According to r2SCAN, MgHfSn$_{2}$ (space group R-3m, #166) has a resistivity times mean free path along worst axis of 49.6 ×10⁻¹⁶ Ω m².
According to r2SCAN, Ni5Sn7 (space group I4mm) has a resistivity times mean free path along worst axis of 22.1 ×10⁻¹⁶ Ω m².
At the r2SCAN level, Zr$_{2}$MoIn (space group P4/mmm, #123) shows a resistivity times mean free path along worst axis of 21.8 ×10⁻¹⁶ Ω m².
According to r2SCAN, Pt4VNb (space group Pmmm, #47) has a resistivity times mean free path along worst axis of 33.2 ×10⁻¹⁶ Ω m².
At the r2SCAN level, Ta$_{5}$CrRu$_{4}$ (space group P4/mmm, #123) shows a resistivity times mean free path along worst axis of 37.0 ×10⁻¹⁶ Ω m² and a spin polarisation of current of -3 %.
At the r2SCAN level, CaNiCu (space group Cm, #8) shows a resistivity times mean free path along worst axis of 18.3 ×10⁻¹⁶ Ω m².
At the r2SCAN level, LaTi$_{2}$Sn (space group Cmcm, #63) shows a resistivity times mean free path along worst axis of 60.4 ×10⁻¹⁶ Ω m² and a spin polarisation of current of 18 %.
At the r2SCAN level, Sc$_{4}$NiAl$_{3}$ (space group P4/mmm, #123) shows a resistivity times mean free path along worst axis of 24.5 ×10⁻¹⁶ Ω m².
At the r2SCAN level, Sc$_{4}$GeSiN$_{2}$ (space group P-6m2, #187) shows a resistivity times mean free path along worst axis of 95.6 ×10⁻¹⁶ Ω m².
At the r²SCAN+rVV10 level, Ba$_{2}$GaSnS$_{5}$ (space group Cmc2$_{1}$, #36) shows a resistivity times mean free path along worst axis of 86.6 ×10⁻¹⁶ Ω m².
At the r2SCAN level, Ba$_{8}$Ag$_{2}$P (space group C2/m, #12) shows a resistivity times mean free path along worst axis of 136 ×10⁻¹⁶ Ω m².
According to r2SCAN, Ca2ZnSi (space group P21/m) has a resistivity times mean free path along worst axis of 328 ×10⁻¹⁶ Ω m².
At the r2SCAN level, Er$_{5}$Ni$_{3}$Al$_{3}$Ge$_{4}$ (space group Pmmn, #59) shows a resistivity times mean free path along worst axis of 103 ×10⁻¹⁶ Ω m².
According to r2SCAN, YSc$_{4}$Mg$_{2}$ (space group Cmmm, #65) has a resistivity times mean free path along worst axis of 61.1 ×10⁻¹⁶ Ω m².
According to r2SCAN, Ir$_{2}$MnAl (space group P4/mmm, #123) has a resistivity times mean free path along worst axis of 72.0 ×10⁻¹⁶ Ω m².
At the r2SCAN level, Mg3In2Ga2 (space group C2/m) shows a resistivity times mean free path along worst axis of 17.9 ×10⁻¹⁶ Ω m².
At the r2SCAN level, Zr2TiRu3 (space group P4/mmm) shows a resistivity times mean free path along worst axis of 18.0 ×10⁻¹⁶ Ω m².
According to r2SCAN, Li2US3 (space group C2/m) has a resistivity times mean free path along worst axis of 842 ×10⁻¹⁶ Ω m² and a spin polarisation of current of 100 %.
According to r2SCAN, Pd3Au2 (space group P21/m) has a resistivity times mean free path along worst axis of 15.8 ×10⁻¹⁶ Ω m² and a spin polarisation of current of 28 %.
According to r2SCAN, Mn$_{4}$Se$_{2}$S$_{3}$ (space group C2/m, #12) has a resistivity times mean free path along worst axis of 51.6 ×10⁻¹⁶ Ω m².
At the r2SCAN level, Y$_{4}$PdGa (space group C2/c, #15) shows a resistivity times mean free path along worst axis of 42.1 ×10⁻¹⁶ Ω m² and a spin polarisation of current of -12 %.
At the r2SCAN level, SrMg2Cu2Ge2 (space group R-3m) shows a resistivity times mean free path along worst axis of 38.6 ×10⁻¹⁶ Ω m².
At the r2SCAN level, MgCo3B2 (space group P6/mmm) shows a resistivity times mean free path along worst axis of 17.3 ×10⁻¹⁶ Ω m².
According to r2SCAN, Sr$_{3}$Ru$_{2}$Ge$_{7}$ (space group Cmmm, #65) has a resistivity times mean free path along worst axis of 48.4 ×10⁻¹⁶ Ω m².